Simulation summary

Calculations on Hf4C2AsSe in P-6m2 with PET-MAD-S 1.6 (machine-learned potential) yield a GH of 120.7 GPa, a VRH-averaged elastic modulus E of 289.1 GPa, an elastic stiffness coefficient c11 of 291.2 GPa, an elastic stiffness coefficient c12 of 74.37 GPa, an elastic stiffness coefficient c13 of 93.70 GPa and an elastic stiffness coefficient c33 of 332.7 GPa.

Calculations on Sc2Zn in I4/mmm with PET-OMAD-S (machine-learned potential) yield a GH of 35.53 GPa, a VRH-averaged elastic modulus E of 90.04 GPa, an elastic stiffness coefficient c11 of 96.60 GPa, an elastic stiffness coefficient c12 of 37.33 GPa, an elastic stiffness coefficient c13 of 56.39 GPa and an elastic stiffness coefficient c33 of 88.23 GPa.